copper silver sulfide (#63) | PET-MAD-S 1.6 (machine-learned potential) | formation energy -0.18 eV per atom
Ba2Ca2LiZn (Amm2) | DFT-PBEsol | formation energy -0.04 eV per atom
Sc2KRbP2O (#107) | DFT-PBEsol | formation energy -1.54 eV per atom
GeP (Cmc21) | rev-vdW-DF2 | formation energy 0.00 eV per atom [expt.: GeP (C2/m): formation enthalpy = -21 kJ/mol (298.15 K)]
NiIr (#221) | RPA@PBEsol (remark: doubtful: it includes the strain energy of another functional's geometry) | formation energy 0.12 eV per atom
CoFeLa6C8 (#2) | DFT-PBEsol | formation energy -0.24 eV per atom
ordered Sn0.5Ge2.5N4 (#216) | RPA@r2SCAN | formation energy 0.01 eV per atom
ordered Cd0.2Zn0.8S0.4Se0.6 (#44) | DFT-r2SCAN | formation energy -0.87 eV per atom